r2SCAN gives Mg2InGa4 (space group I4/mmm) a computed band-gap energy of 0.00 eV.